Calculated properties

Task: estimate the r²SCAN+SOC result for In2Al3PAs4 [No. 8] (remark: doubtful: it includes the strain energy of another functional's geometry).
Answer: formation energy from the elements -0.54 eV per atom

Q: What does GGA-PBEsol give for Sr2Zn2GeSn [No. 187]?
A: The N(E) within ~0.2 eV of E_F is 0.298 states/eV per atom, the arithmetic mean of the Voigt and Reuss shear moduli is 32.61 GPa, the Young's modulus (Voigt–Reuss–Hill average) is 79.12 GPa, the elastic tensor component C11 is 113.2 GPa, the elastic tensor component C12 is 28.03 GPa and the elastic tensor component C13 is 27.29 GPa.

Task: estimate the r²SCAN result for K4Cu2SbBi [No. 38].
Answer: cell parameter a 6.305 Å, b 10.64 Å, c-axis lattice parameter 7.933 Å, ρ 3.834 g/cm³, average nearest-neighbor distance ⟨d_NN⟩ 3.022 Å and mean Cu–neighbor distance (3 nearest neighbors) 2.620 Å

Q: What does HSE06 give for a HfCuSiAs(100) slab [No. 129] (5.4 Å thick)?
A: The E_vac − E_F is 4.71 eV.

Task: estimate the GGA-PBEsol result for Rb4Na2BiAs [No. 12].
Answer: mean Bi–neighbor distance (3 nearest neighbors) 3.311 Å and mean As–neighbor distance (3 nearest neighbors) 3.146 Å

Q: What does WC give for the point defect V_Au⁰ (next to 6 Au and 8 Zn) in NiAu4Zn3 [No. 123] (32 atoms per supercell, pure elements as reference) (remark: doubtful: it includes the strain energy of another functional's geometry)?
A: The ΔE_f is 1.37 eV.

Task: estimate the HSE06 result for Rb2Pt4Se3S3 [P1].
Answer: mean atomic volume 26.0 A^3/atom

Q: What does r²SCAN give for the point defect V_Ti⁰ in MgTiFe4 [No. 216] (24 atoms per supercell, pure elements as reference) (remark: doubtful)?
A: The ΔE_f is 3.39 eV.

Task: estimate the vdW-DF3-opt2 result for Sn substituting for As in SrFeRhAs2 [I-4m2] (25% Sn).
Answer: N(E) within ~0.4 eV of E_F 0.624 states/eV per atom

Q: What does HISS give for Cs2Fe4Sb3P [No. 38]?
A: The N(E) within ~0.4 eV of E_F is 0.308 states/eV per atom, the spin polarization ratio near the Fermi energy is 59.21 % and the highest spin magnetic moment among all atomic sites is 2.997 μB.

Task: estimate the HSE06 result for a Ga2Ti2O7(010) slab [No. 14] (4.9 Å thick).
Answer: calculated min. direct gap 4.617 eV

Task: estimate the GGA-PBEsol result for Au2Pd3Sn2 [No. 12].
Answer: mean atomic volume 17.1 A^3/atom

Task: estimate the r²SCAN result for CaYS2 [C2/m].
Answer: N(E) within ~0.4 eV of E_F 0.341 states/eV per atom, arithmetic mean of the Voigt and Reuss shear moduli 52.66 GPa, Young's modulus (Voigt–Reuss–Hill average) 129.2 GPa, Poisson's ratio (Hill) 0.226, longitudinal wave velocity of the polycrystalline aggregate 6.372 km/s and transverse sound velocity v_t of the polycrystalline aggregate 3.790 km/s

Q: What does r²SCAN give for a neutral Al vacancy (next to 4 Al, 4 Ta and 4 Ti) in Ti2TaAl3 [Cmmm] (36-atom cell)?
A: The N(E) within ~0.4 eV of E_F is 0.652 states/eV per atom.

Q: What does MS-PBEl give for a neutral Ni vacancy (5-fold site) in La2Ni3Zn5 [P-4m2] (30-atom cell, from the pure elements) (remark: doubtful: it includes the strain energy of another functional's geometry)?
A: The ΔE_f is 0.77 eV.

Q: What does WC give for the (11-20) surface of Au3AgZn4 [R-3m] (6.6 Å film)?
A: The E_vac − E_F is 4.68 eV.

Task: estimate the HSE06 result for a neutral Si vacancy (site 1 of 3) in TiSi3O8 [Pmmm] (36-atom cell, from the pure elements) (remark: doubtful: it includes the strain energy of another functional's geometry).
Answer: ΔE_f 15.37 eV

Task: estimate the rVV10 result for a sheet of SnSb3Te6 [Cm] (2 layers).
Answer: calculated band gap E_g 0.00 eV

Q: What does GGA-PBEsol give for a CaMgAuAl(001) slab [No. 12] (15.1 Å thick)?
A: The E_vac − E_F is 3.35 eV.

Q: What does LDA give for a Sc5NiAg4(110) slab [No. 123] (4.6 Å thick)?
A: The N(E) within ~0.2 eV of E_F is 1.061 states/eV per atom.

Task: estimate the r²SCAN result for a Rb2PdH2(001) slab [No. 139] (6.3 Å thick).
Answer: surface energy 0.11 J/m2

Q: What does GGA-PBEsol give for GaAl4As2Sb3 [No. 160]?
A: The elastic tensor component C13 is 31.37 GPa, the elastic tensor component C33 is 116.4 GPa, the elastic tensor component C44 is 28.94 GPa, the Poisson's ratio (Hill) is 0.266 and the Vickers hardness (empirical model) is 4.947 GPa.

Q: What does MS2 give for the point defect S_P in BaSrPd2P2 [No. 164] (1 out of 8) (remark: doubtful)?
A: The N(E) within ~0.4 eV of E_F is 0.417 states/eV per atom.

Task: estimate the LDA result for a neutral La vacancy (next to 2 In and 10 La) in La7In [Fm-3m] (32-atom cell, La-rich) (remark: doubtful: it includes the strain energy of another functional's geometry).
Answer: ΔE_f 1.91 eV

Q: What does r²SCAN give for ordered CdS0.6Te0.4 [No. 160]?
A: The calculated min. direct gap is 0.283 eV.

Q: What does LAK give for TlHgInBr6 [No. 149] (remark: doubtful)?
A: The electron effective mass m* is 0.69 m0.

Q: What does PET-OMat-S (machine-learned potential) give for the point defect Ag_Pt in TiIrPt2 [No. 123] (1 out of 16)?
A: The substitutional energy is 1.56 eV.

Task: estimate the r²SCAN result for Mo substituting for Nb in WC-type NbN [P-6m2] (1 in 18).
Answer: substitutional energy 1.43 eV

Task: estimate the HSE06 result for CoCuSn6 [No. 148].
Answer: calculated band gap E_g 0.00 eV

Task: estimate the GGA-PBEsol result for TaCu2 [No. 191].
Answer: N(E) within ~0.4 eV of E_F 0.328 states/eV per atom

Task: estimate the r²SCAN+D3(BJ) result for a 2D slab of TiSnPtS6 [No. 146] (thickness of 2 layers).
Answer: cleaving energy 0.35 J/m2

Task: estimate the PET-OMAD-S (machine-learned potential) result for Hf3TiPt18In2 [No. 107].
Answer: transverse sound velocity v_t of the polycrystalline aggregate 2.200 km/s and Debye temperature derived from elastic moduli 293.0 K